| compound | symmetry | method | result |
|---|---|---|---|
| RbBrCl | I4/mmm | r2SCAN+rVV10 shifted to the HSE06 gap | calculated energy difference ΔE (absorption onset minus band gap) 0.01 eV; photon energy hν at the 10 per micron onset of direct absorption 3.34 eV; α at 589 nm (direct transitions only) 0.00 per μm; ideal solar cell efficiency for a 0.5 μm thick absorber with direct absorption only 2.1 % |
| Sb2SeS2 | No. 62 | r2SCAN+rVV10 shifted to the HSE06 gap | calculated energy difference ΔE (absorption onset minus band gap) 0.16 eV; photon energy hν at the 10 per micron onset of direct absorption 1.10 eV; α at 589 nm (direct transitions only) 35 per μm; ideal solar cell efficiency for a 0.5 μm thick absorber with direct absorption only 21.7 % |
| Pb2Rb2Se2S | No. 12 | r2SCAN shifted to the HSE06 gap + SOC | calculated energy difference ΔE (absorption onset minus band gap) 0.33 eV; photon energy hν at the 10 per micron onset of direct absorption 1.99 eV; α at 589 nm (direct transitions only) 19 per μm; ideal solar cell efficiency for a 0.5 μm thick absorber with direct absorption only 23.1 % |
| TcCsHBr6 | No. 2 | r2SCAN+rVV10 shifted to the HSE06 gap | calculated energy difference ΔE (absorption onset minus band gap) 0.06 eV; photon energy hν at the 10 per micron onset of direct absorption 2.82 eV; α at 589 nm (direct transitions only) 0.00 per μm; ideal solar cell efficiency for a 0.5 μm thick absorber with direct absorption only 11.6 % |
| Re2Tl3OCl10 | No. 139 | r2SCAN+rVV10 shifted to the HSE06 gap | calculated energy difference ΔE (absorption onset minus band gap) 0.40 eV; photon energy hν at the 10 per micron onset of direct absorption 1.70 eV; α at 589 nm (direct transitions only) 0.55 per μm; ideal solar cell efficiency for a 0.5 μm thick absorber with direct absorption only 15.4 % |
| Sr3O6As | No. 36 | r2SCAN shifted to the HSE06 gap | calculated energy difference ΔE (absorption onset minus band gap) 0.00 eV; photon energy hν at the 10 per micron onset of direct absorption 2.37 eV; α at 589 nm (direct transitions only) 0.00 per μm; ideal solar cell efficiency for a 0.5 μm thick absorber with direct absorption only 13.9 % |
| Ag2SrGeSe2S2 | No. 5 | r2SCAN shifted to the HSE06 gap | calculated energy difference ΔE (absorption onset minus band gap) 1.32 eV; photon energy hν at the 10 per micron onset of direct absorption 3.13 eV; α at 589 nm (direct transitions only) 0.42 per μm; ideal solar cell efficiency for a 0.5 μm thick absorber with direct absorption only 9.0 % |
| PdTe2O5 | No. 15 | r2SCAN+rVV10 shifted to the HSE06 gap | calculated energy difference ΔE (absorption onset minus band gap) 0.37 eV; photon energy hν at the 10 per micron onset of direct absorption 3.25 eV; α at 589 nm (direct transitions only) 0.00 per μm; ideal solar cell efficiency for a 0.5 μm thick absorber with direct absorption only 5.0 % |
| Cu2Tl2TeO6 | No. 12 | r2SCAN shifted to the HSE06 gap | calculated energy difference ΔE (absorption onset minus band gap) 0.56 eV; photon energy hν at the 10 per micron onset of direct absorption 2.82 eV; α at 589 nm (direct transitions only) 0.00 per μm; ideal solar cell efficiency for a 0.5 μm thick absorber with direct absorption only 5.4 % |
| LaYS3 (lanthanum yttrium sulfide) | No. 11 | r2SCAN+rVV10 shifted to the HSE06 gap | calculated energy difference ΔE (absorption onset minus band gap) 0.93 eV; photon energy hν at the 10 per micron onset of direct absorption 3.56 eV; α at 589 nm (direct transitions only) 0.030 per μm; ideal solar cell efficiency for a 0.5 μm thick absorber with direct absorption only 6.8 % |
| InMnF3 | No. 2 | r2SCAN+U+rVV10 shifted to the HSE06 gap | calculated energy difference ΔE (absorption onset minus band gap) 0.61 eV; photon energy hν at the 10 per micron onset of direct absorption 2.74 eV; α at 589 nm (direct transitions only) 0.00 per μm; ideal solar cell efficiency for a 0.5 μm thick absorber with direct absorption only 7.7 % |
| GaKCs2As2 | No. 72 | r2SCAN+rVV10 shifted to the HSE06 gap | calculated energy difference ΔE (absorption onset minus band gap) 0.28 eV; photon energy hν at the 10 per micron onset of direct absorption 2.29 eV; α at 589 nm (direct transitions only) 7.4 per μm; ideal solar cell efficiency for a 0.5 μm thick absorber with direct absorption only 23.1 % |
| RhLi2Na2O4 | No. 12 | r2SCAN shifted to the HSE06 gap | calculated energy difference ΔE (absorption onset minus band gap) 0.16 eV; photon energy hν at the 10 per micron onset of direct absorption 1.76 eV; α at 589 nm (direct transitions only) 18 per μm; ideal solar cell efficiency for a 0.5 μm thick absorber with direct absorption only 23.5 % |
| WY3O7 | No. 20 | r2SCAN+U shifted to the HSE06 gap | calculated energy difference ΔE (absorption onset minus band gap) 0.69 eV; photon energy hν at the 10 per micron onset of direct absorption 4.14 eV; α at 589 nm (direct transitions only) 2.7 per μm; ideal solar cell efficiency for a 0.5 μm thick absorber with direct absorption only 7.2 % |
| CoPS (cobalt phosphosulphide) | No. 29 | r2SCAN shifted to the HSE06 gap | calculated energy difference ΔE (absorption onset minus band gap) 0.43 eV; photon energy hν at the 10 per micron onset of direct absorption 2.66 eV; α at 589 nm (direct transitions only) 0.00 per μm; ideal solar cell efficiency for a 0.5 μm thick absorber with direct absorption only 9.1 % |
| PaAcSr2As4 | No. 10 | r2SCAN+rVV10 shifted to the HSE06 gap | calculated energy difference ΔE (absorption onset minus band gap) 0.27 eV; photon energy hν at the 10 per micron onset of direct absorption 1.42 eV; α at 589 nm (direct transitions only) 37 per μm; ideal solar cell efficiency for a 0.5 μm thick absorber with direct absorption only 18.1 % |
| ZrCuNaS3 | No. 63 | r2SCAN shifted to the HSE06 gap | calculated energy difference ΔE (absorption onset minus band gap) 0.05 eV; photon energy hν at the 10 per micron onset of direct absorption 2.57 eV; α at 589 nm (direct transitions only) 3.8 per μm; ideal solar cell efficiency for a 0.5 μm thick absorber with direct absorption only 29.9 % |
| NbTi3O8 | No. 12 | r2SCAN+U shifted to the HSE06 gap | calculated energy difference ΔE (absorption onset minus band gap) 0.22 eV; photon energy hν at the 10 per micron onset of direct absorption 1.88 eV; α at 589 nm (direct transitions only) 11 per μm; ideal solar cell efficiency for a 0.5 μm thick absorber with direct absorption only 25.0 % |
| Sc3Cu2KSe6 | No. 12 | r2SCAN shifted to the HSE06 gap | calculated energy difference ΔE (absorption onset minus band gap) 0.44 eV; photon energy hν at the 10 per micron onset of direct absorption 2.44 eV; α at 589 nm (direct transitions only) 5.7 per μm; ideal solar cell efficiency for a 0.5 μm thick absorber with direct absorption only 18.0 % |
| AgFr2As | No. 63 | r2SCAN+rVV10 shifted to the HSE06 gap | calculated energy difference ΔE (absorption onset minus band gap) 0.49 eV; photon energy hν at the 10 per micron onset of direct absorption 2.08 eV; α at 589 nm (direct transitions only) 11 per μm; ideal solar cell efficiency for a 0.5 μm thick absorber with direct absorption only 21.3 % |
| VKOBr4 | No. 5 | r2SCAN+rVV10 shifted to the HSE06 gap | calculated energy difference ΔE (absorption onset minus band gap) 0.06 eV; photon energy hν at the 10 per micron onset of direct absorption 2.08 eV; ideal solar cell efficiency for a 0.5 μm thick absorber with direct absorption only 22.9 % |
| NbCuS3 | No. 62 | r2SCAN shifted to the HSE06 gap | calculated energy difference ΔE (absorption onset minus band gap) 0.03 eV; photon energy hν at the 10 per micron onset of direct absorption 1.27 eV; α at 589 nm (direct transitions only) 18 per μm; ideal solar cell efficiency for a 0.5 μm thick absorber with direct absorption only 30.5 % |
| BiCrSe3 | P21/m | r2SCAN+rVV10 shifted to the HSE06 gap | calculated energy difference ΔE (absorption onset minus band gap) 0.09 eV; photon energy hν at the 10 per micron onset of direct absorption 1.52 eV; α at 589 nm (direct transitions only) 17 per μm; ideal solar cell efficiency for a 0.5 μm thick absorber with direct absorption only 19.9 % |
| CrKSe2 | No. 166 | r2SCAN shifted to the HSE06 gap | calculated energy difference ΔE (absorption onset minus band gap) 0.57 eV; photon energy hν at the 10 per micron onset of direct absorption 2.39 eV; α at 589 nm (direct transitions only) 0.00 per μm; ideal solar cell efficiency for a 0.5 μm thick absorber with direct absorption only 12.9 % |